Zn2TeS (P-4m2) / Stillinger-Weber (force field) / mixing enthalpy with respect to F-43m ZnTe and F-43m ZnS: 46.34 meV/atom